{"formula": "Nb1 O5 Ta1", "sg": "P21/m", "case": "(010) surface plane, 3.8 Å film", "xc": "PBEsol", "computed direct band gap [eV]": 2.872}
{"formula": "Ac1 N4 V1 Zn2", "sg": "I-42m", "case": "(100) surface plane, 8.0 Å film", "xc": "HSE06", "computed direct band gap [eV]": 1.529}
{"formula": "Pd1 S6 Ti2", "sg": "P-1", "case": "ultrathin sheet, 1 layer", "xc": "rVV10", "computed direct band gap [eV]": 0.556}
{"formula": "N3 Sc2 Y1", "sg": "Pmmn", "case": "(100) surface plane, 4.9 Å film", "xc": "HSE06", "computed direct band gap [eV]": 0.294}
{"formula": "pilsenite (Bi4Te3)", "sg": "R-3m", "case": "(11-20) surface plane, 9.0 Å film", "xc": "r2SCAN", "computed direct band gap [eV]": 0.389}
{"formula": "lanthanum yttrium sulfide (LaYS3)", "sg": "P21/m", "xc": "HSE06", "computed direct band gap [eV]": 1.732}
{"formula": "As2 B2 Ga1 Sb1", "sg": "Imm2", "case": "(100) surface plane, 7.1 Å film", "xc": "HSE06", "computed direct band gap [eV]": 0.788}
{"formula": "H1 K1 O1", "sg": "P21/c", "case": "(010) surface plane, 3.9 Å film", "xc": "HSEsol", "computed direct band gap [eV]": 4.417}
{"formula": "Cd1 Hg2 S3", "sg": "Imm2", "case": "(100) surface plane, 8.3 Å film", "xc": "HSE06", "computed direct band gap [eV]": 1.829}
{"formula": "ordered Cd0.8Zn0.2S", "sg": "Imm2", "case": "(100) surface plane, 6.1 Å film", "xc": "r2SCAN", "computed direct band gap [eV]": 2.259}
{"formula": "ordered HgSe0.5Te0.5", "sg": "Pmn21", "case": "(100) surface plane, 6.7 Å film", "xc": "PBEsol", "computed direct band gap [eV]": 0.704}
{"formula": "Ga1 In1 S1 Se1", "sg": "Pmn21", "xc": "HSEsol", "computed direct band gap [eV]": 2.188}
{"formula": "RbNaS", "sg": "P4/nmm", "case": "(100) surface, 11.6 Å film", "xc": "PBEsol", "computed direct band gap [eV]": 1.959}
{"formula": "SrY2Te4", "sg": "Cmcm", "xc": "HSE12", "computed direct band gap [eV]": 1.847}
{"formula": "Al1 Ga2 In1 O6", "sg": "R-3", "case": "(11-20) surface plane, 10.3 Å film", "xc": "PBEsol", "computed direct band gap [eV]": 2.159}
{"formula": "Ca2CdBi2", "sg": "Cmc21", "xc": "HSE06", "computed direct band gap [eV]": 0.398}
{"formula": "In3 P2 Sb1", "sg": "Cmc21", "case": "(110) surface plane, 4.2 Å film", "xc": "GW (G0W0 from r²SCAN)", "computed direct band gap [eV]": 3.296}
{"formula": "ordered Cd0.5Zn0.5S", "sg": "Cm", "case": "(010) surface plane, 7.9 Å film", "xc": "HISS", "computed direct band gap [eV]": 3.480}
{"formula": "Na2 O6 Te1 Zr1", "sg": "R-3", "xc": "OFR2", "computed direct band gap [eV]": 3.228}
{"formula": "Ge1 Pb4 Te5", "sg": "I4", "case": "(100) surface plane, 15.0 Å film", "xc": "HISS", "computed direct band gap [eV]": 1.551}
{"formula": "Sb1 Sc1 Te3", "sg": "Pnma", "case": "(010) surface plane, 8.4 Å film", "xc": "HSE06", "computed direct band gap [eV]": 1.383}
{"formula": "Br4 H1 K5", "sg": "I4/mmm", "case": "(001) surface plane, 16.0 Å film", "xc": "r2SCAN", "computed direct band gap [eV]": 4.136}
{"formula": "Br1 Na1 O2", "sg": "P21/c", "case": "(010) surface plane, 5.7 Å film", "xc": "HSE06", "computed direct band gap [eV]": 3.719}
{"formula": "As1 Rh1 S1", "sg": "Pmn21", "xc": "PBEsol", "remark": "doubtful: the gap is so narrow that the bands may be crossed or inverted", "computed direct band gap [eV]": 1.024}